At the BEEF-vdW level, oxygen at an interstitial site (O_i) in Ti3Os5Ge2 in R-3m shows an O-induced change in net cell magnetic moment (one atom added) of 0.00 Bohr magnetons.

According to r2SCAN+U, LuTiO3 perovskite has a modulus of rigidity of 75 GPa and a tensile modulus of 199 GPa.

According to r2SCAN meta-GGA, ScCoSi in P-62m has an enthalpy of formation of -0.70 eV per atom.

At the HSE06 hybrid DFT level, Au2SiO3 in P4_1 shows a magnetic moment per atom of 0.00 μB per atom.

At the r2SCAN meta-GGA level, tungsten trioxide in Pmn2_1 shows an enthalpy of formation of -2.31 eV per atom. In experiments on WO3 (P21/c), the formation enthalpy is -2.1773 eV/atom (298 K, yellow form).

At the r2SCAN+rVV10 level, a (01-12) slab of delafossite LaCuO2 (against: GaAs) shows a semi-local DFT ionization potential (IP) of 4.47 eV and a χ (semilocal DFT) of 1.74 eV.

According to r2SCAN meta-GGA, a (210) slab of calcium indate in P4_122 has a γ_surf of 1.17 J m-2.

According to r2SCAN meta-GGA, Sc3Si2 in P4/mbm has an enthalpy of formation of -0.77 eV per atom.

At the r2SCAN meta-GGA level, CaMoTeO6 in P-42_1m shows a mean atomic volume of 14.4 A^3/atom.

At the learned potential, on a structure that it relaxed and DFT didn't level, the (001) surface of Hf3Os2Pd2 in I4/mmm (slab: large) shows an E_ads of CO (MLIP energy and geometry, no DFT relaxation) of -0.69 eV.

According to r2SCAN+rVV10, ordered NbSe0.5S2.5 in P-1 has a B_0 of 44 GPa.

According to r2SCAN+rVV10, the (103) surface of W2Fe2GaSb in I-42d (no spin) has a γ_surf of 2.94 J m-2.

At the r2SCAN meta-GGA level, a (001) slab of Ni2PtAl3 in Cmmm (nonmagnetic calculation) shows a γ_surf of 1.67 J m-2.

At the HSE06 hybrid DFT level, Ba2HoInSe5 in Cmc2_1 (remark: 4f levels left out) shows a calculated E_g (direct) of 2.05 eV and a calculated band gap with SOC of 1.95 eV.

According to DFT (PBEsol), Ti5B6 in Cmmm has a B_0 of 230 GPa.

At the r2SCAN meta-GGA level, NaZr2CS2 in P-3m1 shows a mean atomic volume of 17.1 A^3/atom.

According to DFT (PBEsol), SrCaSi in Pnma has a density of 2.95 g cm⁻³ and a formation energy ΔE_cp relative to the most competing phases of -17 meV/atom.

At the r2SCAN meta-GGA level, a (112) slab of Ni2GaSi2 in I4/mmm (nonmagnetic calculation) shows a work function of 4.43 eV.

According to HSE06 hybrid DFT, ZnIn2SnN4 in I-4 has a calculated E_g (direct) of 0.83 eV and a calculated band gap with SOC of 0.82 eV.

According to r2SCAN+rVV10, Cu2CdGeSe3S in Cm has a mean atomic volume of 21.9 A^3/atom.

At the r2SCAN meta-GGA level, a (0001) slab of YB in R-3m (remark: on (0001), next to Y) shows a DFT-r2SCAN energy of side-by-side H2 dissociation products of -2.15 eV.

According to r2SCAN meta-GGA, a (001) slab of MgB2C in Cmcm (different surface termination) has a γ_surf of 1.74 J m-2.

At the r2SCAN meta-GGA level, the (110) surface of Sm2Zr2O7 in Fd-3m shows a γ_surf of 1.40 J m-2.

At the DFT (PBEsol) level, Ti3W2B4C4 in R-3m shows an enthalpy of formation of -0.50 eV per atom.

At the r2SCAN meta-GGA level, a (210) slab of ScPtGe in Pnma shows a work function of 3.91 eV.

According to r2SCAN meta-GGA, LaPd2Pb in Fm-3m has an enthalpy of formation of -0.68 eV per atom.

According to r2SCAN meta-GGA, Ti3B5O in P-3m1 (remark: the magnetic order is undecided) has a highest magnetic moment on any atom of 0.06 Bohr magnetons, a net magnetization of 0.03 T, an abs((N_↑ − N_↓)/(N_↑ + N_↓)) at E_F of 19 % and an energy of the lowest non-ferromagnetic order relative to the ferromagnetic state of 1 meV per magnetic atom.

According to r2SCAN+rVV10, Ta2CSeS in P321 has an E_exf of 20.9 meV Å⁻².

According to HSE06 hybrid DFT, MgW6O12 in R-3 has a calculated VBM–CBM gap of 2.17 eV.

According to r2SCAN meta-GGA, a (10-12) slab of Zr2In in P6_3/mmc has a γ_surf of 1.65 J m-2.

At the r2SCAN meta-GGA level, yttrium metaborate in P2_1 shows a mean atomic volume of 8.4 A^3/atom.

At the r2SCAN+rVV10 level, GdAg8Hg15ZnB7Se32 in P-4 (remark: the magnetic order is undecided) shows a highest magnetic moment on any atom of 7.01 Bohr magnetons, a net magnetization of 0.05 T and an energy of the lowest non-ferromagnetic order relative to the ferromagnetic state of 0.0 meV per magnetic atom.